Simulation summary

BaCl₃ (space group No. 194) | LDA | attenuation length at a wavelength of 30.4 nm from time-dependent DFT 98.9 nm | attenuation length at a wavelength of 58.4 nm from time-dependent DFT 6.0 nm | 30.4 nm reflectivity calculated with time-dependent DFT 0.62 % | 58.4 nm reflectivity calculated with time-dependent DFT 24.7 % | 1/e absorption depth at 30.4 nm normalised to that at 58.4 nm 16.6
AlBeIr₂ (space group No. 225) | r²SCAN | attenuation length at a wavelength of 30.4 nm from time-dependent DFT 13.7 nm | attenuation length at a wavelength of 58.4 nm from time-dependent DFT 7.2 nm | 30.4 nm reflectivity calculated with time-dependent DFT 1.68 % | 58.4 nm reflectivity calculated with time-dependent DFT 24.4 %
LiMgCl3 (space group Imm2) | LDA | attenuation length at a wavelength of 30.4 nm from time-dependent DFT 364.7 nm | attenuation length at a wavelength of 58.4 nm from time-dependent DFT 12.2 nm | 30.4 nm reflectivity calculated with time-dependent DFT 0.25 % | 58.4 nm reflectivity calculated with time-dependent DFT 7.7 % | 1/e absorption depth at 30.4 nm normalised to that at 58.4 nm 30.0
MgBeS4 (space group P21/c) | LDA | attenuation length at a wavelength of 30.4 nm from time-dependent DFT 298.7 nm | attenuation length at a wavelength of 58.4 nm from time-dependent DFT 15.5 nm | 30.4 nm reflectivity calculated with time-dependent DFT 0.29 % | 58.4 nm reflectivity calculated with time-dependent DFT 15.1 % | 1/e absorption depth at 30.4 nm normalised to that at 58.4 nm 19.3
Ir2PtBe (space group P4mm) | r²SCAN | attenuation length at a wavelength of 30.4 nm from time-dependent DFT 12.5 nm | attenuation length at a wavelength of 58.4 nm from time-dependent DFT 4.3 nm | 30.4 nm reflectivity calculated with time-dependent DFT 2.36 % | 58.4 nm reflectivity calculated with time-dependent DFT 28.8 %
OsB (space group No. 194) | LDA | attenuation length at a wavelength of 30.4 nm from time-dependent DFT 22.4 nm | attenuation length at a wavelength of 58.4 nm from time-dependent DFT 4.5 nm | 30.4 nm reflectivity calculated with time-dependent DFT 1.72 % | 58.4 nm reflectivity calculated with time-dependent DFT 43.7 %